Calculated properties

the reaction CH3CCH* → CH2CCH* + H* on Mo(110) / optB88-vdW//rev-vdW-DF2 (remark: the same calculation in rev-vdW-DF2 missed its lab check) / activation barrier relative to the adsorbed reactant 0.74 eV / apparent activation energy relative to the gas-phase reactant -3.15 eV
CH3CNHCH(a) → CH3CNHC(a) + H(a) on the Ru(0001) facet / r2SCAN+rVV10//rev-vdW-DF2 (remark: the same calculation in rev-vdW-DF2 missed its lab check) / activation barrier relative to the adsorbed reactant 0.32 eV